Task: estimate the r²SCANh result for GdZn6Sn5Sb2As9S (P1).
Answer: average volume per atom 26 Å^3/atom

Task: estimate the r²SCAN+U result for K6FeW2O12 (C2/m).
Answer: average volume per atom 18 Å^3/atom

Task: estimate the r²SCAN result for Ca₄HfN₄ (P-1, triclinic).
Answer: mass density 4.35 g/cc, energy above the convex hull of competing phases -10 meV per atom and cohesive energy 5.13 eV per atom

Task: estimate the r²SCAN result for a (001)-oriented ScAg₃Hg₂ surface (C2/m, monoclinic).
Answer: specific surface energy 0.9 J m-2